{"formula": "near-interfacial V_O defect with one N atom added, a-HfO2 on a-In2O3", "case": "5.4 Å from interface 1 on the amorphous HfO2 side", "xc": "r²SCAN", "remark": "one site in one model; includes a wider rearrangement of the stack; the same calculation in HSE06 missed its lab check", "transition level above valence band of amorphous In2O3 (+3/+1) [eV]": 0.77, "transition level above valence band of amorphous In2O3 (+1/-1) [eV]": 1.08}